Calculated properties

| compound | symmetry | system | functional | remark | result | observed |
|---|---|---|---|---|---|---|
| W2CoPt | Pmmm | - | MACE-MPA-0 (machine-learned potential) | - | Voigt–Reuss–Hill shear modulus 140.4 GPa; Young's modulus (Voigt–Reuss–Hill average) 364.7 GPa; VRH Poisson's ratio 0.299; longitudinal wave velocity of the polycrystalline aggregate 5.219 km/s; vt (polycrystal) 2.796 km/s; θD^el 382.4 K | - |
| CdAlCl5 | Immm | - | HSE12 | - | computed Eg 3.38 eV | - |
| SnSi5C6 | R3 | - | DFT-r2SCAN | - | conduction-band effective mass 0.38 mₑ | - |
| SnPtNi6 | P4/mmm | - | DFT-PBEsol | - | reflectivity at 589 nm 68.17 %; extinction coefficient κ (λ = 589 nm) 4.176; index of refraction n for 193 nm light 1.452; extinction coefficient κ (λ = 193 nm) 1.957 | - |
| PbCuSeF | P4/nmm | - | DFT (LDA) | - | computed lowest direct band-gap energy E_dir 1.263 eV | - |
| Sc2FeZn4Ge2 | I4/mmm | spins alternating (110) planes | DFT-PBEsol | - | volume 16.4 Å3/atom | - |
| In7NAs3Sb3 | R3m | - | DFT-r2SCAN | - | computed Eg 0.00 eV | - |
| ordered Ba0.5Sr0.5Zn | R3m | - | WC | - | elastic stiffness coefficient c44 -0.21 GPa | - |
| VPt2Al4 | R-3m | - | PBEsol+DMFT | not the ground state | long-time d-shell moment in the paramagnet (maximum over sites) 2.500 μB; instantaneous d-shell moment (maximum over sites) 2.915 μB | - |
| Sc6O | P-31m | - | DFT-r2SCAN | - | volume 21.1 Å3/atom | - |
| WO2 | Fm-3m | - | WC | - | formation enthalpy -1.50 eV atom⁻¹ | WO2 (monoclinic, P21/c): formation enthalpy = -589.5 kJ/mol (298 K) |
| AuZn2Ga | P4/mmm | - | SCAN | - | computed Eg 0.00 eV | - |